Calculated properties

The etch step (*O)2Si(OH)2 + H2O(g) + NH3(g) → (*O)Si(OH)3 + *OH + NH3(g) (H2O breaking the Si-O back bond, with NH3 as the proton's relay) on (0001) face of alpha-quartz SiO2 bearing 9.7 geminal silanols per square nanometer (simulation cell of 1.44 nm²) was studied in rev-vdW-DF2//r2SCAN+rVV10 (remark: not checked against measurements), where its co-adsorption energy of both molecules before reaction (negative if bound) equals -1.11 eV, its reaction energy (from the separated reactants to the separated products) equals 0.58 eV, its reaction energy (from the separated reactants to the separated products, at the best site found) equals 0.16 eV and its reaction energy (from the separated reactants to the adsorbed products, before desorption) equals 0.19 eV. Within HSE06-D3(BJ)//r2SCAN+rVV10 with a ωB97M-V cluster correction, the etch step (*Si)GeH2F + HF(g) + H2O(g) → *SiH + GeH2F2(g) + H2O(g) (HF breaking the last Ge-Si back bond, with H2O as the proton's relay) on Si(111):H (1 H per top Si) (simulation cell of 1.15 nm²) (remark: not checked against measurements) is found to have a co-adsorption energy of both molecules before reaction (negative if bound) of -0.86 eV, a reaction energy (from the separated reactants to the separated products) of -0.15 eV, a reaction energy (from the separated reactants to the adsorbed products, before desorption) of -0.62 eV and a desorption energy of both gaseous products of 0.47 eV.